{"formula": "a-InGaZnO4 at a low density of 5.24 g/cm³", "case": "O atom (bonded to 3 In and 1 Ga; 2.54 Å from the defect) at an O vacancy (charge 0; the missing O was bonded to 1 In, 1 Ga and 1 Zn; nearest metals Ga at 1.5 Å, Zn at 1.7 Å, In at 2.3 Å, Zn at 3.0 Å and Zn at 3.2 Å)", "xc": "HSE06 on r²SCAN geometries", "remark": "such values missed their lab check; a learned potential made the glass; the structure isn't a minimum in HSE06", "¹⁷O QCC (C_Q) [MHz]": -3.84}